Calculations on intermetallic BaLaPd₂ (space group P2₁/m, No. 11) with DFT-r2SCAN yield a shear modulus μ of 15 GPa and an elastic modulus of 42 GPa. With DFT-PBEsol, we obtain for intermetallic Ti₂Ir₂PtZn (space group C2/m, No. 12) a shear modulus μ of 102 GPa and an elastic modulus of 267 GPa. Calculations on Li3Sb2(PO4)3 (space group P21/c) with DFT-r2SCAN yield a shear modulus μ of 30 GPa and an elastic modulus of 73 GPa. Calculations on NNbO (space group P4/mmm, No. 123) with r2SCAN+rVV10 yield a shear modulus μ of 151 GPa and an elastic modulus of 384 GPa. With DFT-r2SCAN, we obtain for Ba3Y2Si3O12 (space group Ia-3d) a shear modulus μ of 57 GPa and an elastic modulus of 148 GPa. With r2SCAN+rVV10, we obtain for TcGaAl (space group P3212) a shear modulus μ of 91 GPa and an elastic modulus of 234 GPa. With r2SCAN+rVV10, we obtain for RhTe (space group P63/mmc) a shear modulus μ of 40 GPa and an elastic modulus of 111 GPa. With r2SCAN+rVV10, we obtain for Ac₃GeTe₂ (space group I4/mmm, No. 139) a shear modulus μ of 28 GPa and an elastic modulus of 72 GPa.